DFT results

When a surface Mo atom (bonded to 10 Mo, and to N of the adsorbate; 0.1 Å above the adsorbate-free surface's top heavy atom) beside intact adsorbed (3-aminopropyl)triethoxysilane on clean Mo(110) (areal coverage of 0.65 per square nanometer) is calculated with PBEsol ΔSCF on r2SCAN+rVV10 geometries (remark: its lab check passed, but had no case like this), the Mo 3d5/2 BE (vs. EF, one-point calibration to experiment) is 227.76 eV and the Mo 3d5/2 relative binding energy (substrate line set to zero) is -0.14 eV.